Computed values

| compound | case | theory | remark | standard Gibbs energy change at 25 °C [kJ/mol] |
|---|---|---|---|---|
| aqueous conversion of [La(OH)4(H2O)]⁻ (distorted trigonal bipyramidal, singlet) to [La(OH)4]⁻ (tetrahedral, singlet) | liquid water as the balancing species | LC-ωPBE-D3(BJ)/SMD//B3LYP-D4 with no outer waters | not checked against measurements | -2.7 |
| aqueous conversion of [Ag(NH2OH)2(H2O)2]⁺ (seesaw, singlet, ligand bound by 2 amine N, protonated at O on N ×2) to [Ag(NH2OH)2]⁺ (linear, singlet, ligand bound by 2 amine N, protonated at O on N ×2) | balanced by liquid water; ligand, in any protonation state: hydroxylamine | ωB97M-V/SMD//B3LYP-D4 with 12 explicit outer waters and a learned potential's vibrations | not checked against measurements; unsure by about 10 kJ/mol | 6.0 |
| the aqueous conversion of [Ge(C4H4O6)(OH)2(H2O)] (trigonal bipyramidal, singlet, ligand bound by 1 alcohol O and 1 carboxyl O, protonated at alcohol O and carboxyl O) to [Ge(C4H4O6)(OH)2] (tetrahedral, singlet, ligand bound by 1 alcohol O and 1 carboxyl O, protonated at alcohol O and carboxyl O) | balanced by liquid water; ligand, in any protonation state: L-tartrate | LC-ωPBE-D3(BJ)/SMD//B3LYP-D4 with no outer waters | not checked against measurements | 10.9 |
| aqueous conversion of [In(C3H4N2)2(H2O)4]³⁺ (octahedral, singlet, ligand bound by 2 ring N, protonated at ring N ×2) to [In(C3H4N2)2(H2O)5]³⁺ (pentagonal bipyramidal, singlet, ligand bound by 2 ring N, protonated at ring N ×2) | balanced by liquid water; ligand, in any protonation state: pyrazole | PBE0-D3(BJ)/SMD//B3LYP-D4 with no outer waters | not checked against measurements | 19.2 |
| the aqueous conversion of [Cu(SO3)(H2O)3] (square pyramidal, doublet, ligand bound by 2 O) to [Cu(SO3)(H2O)4] (trigonal bipyramidal, doublet, ligand bound by 1 S) | balanced by liquid water; ligand, in any protonation state: sulfite | r2SCAN-D4/SMD//B3LYP-D4 with no outer waters | not checked against measurements | -3.7 |
| aqueous conversion of [CuF3(H2O)]⁻ (square planar, doublet) to [CuF3(H2O)2]⁻ (square pyramidal, doublet) | liquid water as the balancing species | r2SCAN-D4/SMD//B3LYP-D4 with no outer waters | not checked against measurements | 3.5 |
| aqueous conversion of C6H8NO6⁻ (singlet, protonated at amine N and carboxyl O) to C6H8NO6⁻ (singlet, closed by a hydrogen bond from an acidic OH to another of its oxygens, protonated at carboxyl O ×2) | ligand, in any protonation state: nitrilotriacetate | r2SCAN-D4/SMD//B3LYP-D4 with no outer waters | not checked against measurements | 0.1 |
| change from [TiF(OH)3(H2O)2] (distorted octahedron, spin multiplicity 1) to [TiF(OH)3(H2O)] (trigonal bipyramid, spin multiplicity 1) in aqueous medium | liquid water as the balancing species | LC-ωPBE-D3(BJ)/SMD//B3LYP-D4 with no outer waters | not checked against measurements | -10.2 |
| the aqueous conversion of [Cu(OH)3(H2O)] (square planar, singlet) to [Cu(OH)3(H2O)2] (square pyramidal, singlet) | balanced by liquid water | PBE0-D3(BJ)/SMD//B3LYP-D4 with no outer waters | not checked against measurements | 6.6 |
| aqueous conversion of [Sb(C2O4)(OH)2]⁻ (seesaw, singlet, ligand bound by 2 carboxyl O) to [Sb(C2O4)(OH)2(H2O)]⁻ (square pyramidal, singlet, ligand bound by 2 carboxyl O) | balanced by liquid water; ligand, in any protonation state: oxalate | ωB97M-V/SMD//B3LYP-D4 with no outer waters | not checked against measurements | 15.1 |
| aqueous conversion of [Cu(C2HO4)(H2O)2] (roughly seesaw, singlet, ligand bound by 2 carboxyl O, protonated at carboxyl O) to [Cu(C2HO4)(H2O)2] (T-shaped, singlet, ligand bound by 1 carboxyl O, protonated at carboxyl O) | ligand, in any protonation state: oxalate | PBE0-D3(BJ)/SMD//B3LYP-D4 with no outer waters | not checked against measurements | 3.3 |
| aqueous conversion of [TaO(C2H4NO2)2(OH)(H2O)] (distorted pentagonal bipyramidal, singlet, ligand bound by 2 amine N and 2 carboxyl O) to [TaO(C2H4NO2)2(OH)] (octahedral, singlet, ligand bound by 2 amine N and 2 carboxyl O) | balanced by liquid water; ligand, in any protonation state: glycinate | r2SCAN-D4/SMD//B3LYP-D4 with no outer waters | not checked against measurements | 14.1 |
| aqueous conversion of [Co(C3H5O3)(H2O)5]⁺ (octahedral, quartet, ligand bound by 1 carboxyl O, protonated at alcohol O) to [Co(C3H5O3)(H2O)3]⁺ (trigonal bipyramidal, quartet, ligand bound by 1 alcohol OH and 1 carboxyl O, protonated at coordinated alcohol O) | balanced by liquid water; ligand, in any protonation state: L-lactate | ωB97M-V/SMD//B3LYP-D4 with no outer waters | not checked against measurements | 6.7 |
| aqueous conversion of [La(HO2)(OH)(H2O)6]⁺ (distorted capped square antiprismatic, singlet, ligand bound by 1 O and 1 OH, protonated at coordinated O) to [La(HO2)(OH)(H2O)3]⁺ (trigonal prismatic, singlet, ligand bound by 1 O and 1 OH, protonated at coordinated O) | balanced by liquid water; ligand, in any protonation state: peroxide | r2SCAN-D4/SMD//B3LYP-D4 with no outer waters | not checked against measurements | 1.9 |
| aqueous conversion of [ZnF(OH)(H2O)3] (trigonal bipyramidal, singlet) to [ZnF(OH)(H2O)4] (octahedral, singlet) | liquid water as the balancing species | PBE0-D3(BJ)/SMD//B3LYP-D4 with no outer waters | not checked against measurements | 16.4 |
| aqueous conversion of [Mn(OH)2(H2O)4]⁺ (octahedral, quintet) to [Mn(OH)2(H2O)3]⁺ (square pyramidal, quintet) | liquid water as the balancing species | LC-ωPBE-D3(BJ)/SMD//B3LYP-D4 with no outer waters | not checked against measurements | -0.7 |
| aqueous conversion of [Cu(C2H3O2)(H2O)5]⁺ (octahedral, doublet, ligand bound by 1 carboxyl O) to [Cu(C2H3O2)(H2O)3]⁺ (square pyramidal, doublet, ligand bound by 2 carboxyl O) | balanced by liquid water; ligand, in any protonation state: acetate | PBE0-D3(BJ)/SMD//B3LYP-D4 with no outer waters | not checked against measurements | 3.7 |
| aqueous conversion of [Cu(C6H4O2)(OH)(H2O)]⁻ (square planar, doublet, ligand bound by 2 phenolic O) to [Cu(C6H4O2)(OH)(H2O)2]⁻ (square pyramidal, doublet, ligand bound by 2 phenolic O) | balanced by liquid water; ligand, in any protonation state: catecholate | ωB97M-V/SMD//B3LYP-D4 with 12 explicit outer waters and a learned potential's vibrations | not checked against measurements; unsure by about 10 kJ/mol | 4.0 |
| aqueous conversion of [Cu(C2O4)2(H2O)]²⁻ (square pyramidal, doublet, ligand bound by 4 carboxyl O) to [Cu(C2O4)2]²⁻ (square planar, doublet, ligand bound by 4 carboxyl O) | balanced by liquid water; ligand, in any protonation state: oxalate | ωB97M-V/SMD//B3LYP-D4 with no outer waters | not checked against measurements | 0.6 |
| the aqueous conversion of [Sn(H2O)6]⁴⁺ (octahedral, singlet) to [Sn(H2O)7]⁴⁺ (capped trigonal prismatic, singlet) | balanced by liquid water | PBE0-D3(BJ)/SMD//B3LYP-D4 with no outer waters | not checked against measurements | 12.5 |
| the aqueous conversion of [Ni(CO3)(H2O)4] (octahedral, triplet, ligand bound by 2 O) to [Ni(CO3)(H2O)5] (octahedral, triplet, ligand bound by 1 O) | balanced by liquid water; ligand, in any protonation state: carbonate | ωB97M-V/SMD//B3LYP-D4 with 12 explicit outer waters and a learned potential's vibrations | not checked against measurements; unsure by about 10 kJ/mol | 8.0 |
| aqueous conversion of [MoO2(C4H5O6)(OH)(H2O)] (distorted octahedral, singlet, ligand bound by 1 alcohol OH and 1 carboxyl O, protonated at alcohol O, carboxyl O and coordinated alcohol O) to [MoO2(C4H5O6)(OH)] (octahedral, singlet, ligand bound by 1 alcohol O and 2 carboxyl O, protonated at alcohol O and carboxyl O ×2) | balanced by liquid water; ligand, in any protonation state: L-tartrate | r2SCAN-D4/SMD//B3LYP-D4 with no outer waters | not checked against measurements | 12.1 |
| aqueous conversion of [Mg(HO2)(OH)(H2O)3] (trigonal bipyramidal, singlet, ligand bound by 1 O, protonated at O) to [Mg(HO2)(OH)(H2O)2] (trigonal bipyramidal, singlet, ligand bound by 1 O and 1 OH, protonated at coordinated O) | balanced by liquid water; ligand, in any protonation state: peroxide | LC-ωPBE-D3(BJ)/SMD//B3LYP-D4 with no outer waters | not checked against measurements | -0.7 |
| the aqueous conversion of [NbO(C2O4)(OH)2(H2O)]⁻ (distorted octahedral, singlet, ligand bound by 2 carboxyl O) to [NbO(C2O4)(OH)2]⁻ (square pyramidal, singlet, ligand bound by 2 carboxyl O) | balanced by liquid water; ligand, in any protonation state: oxalate | PBE0-D3(BJ)/SMD//B3LYP-D4 with no outer waters | not checked against measurements | 0.9 |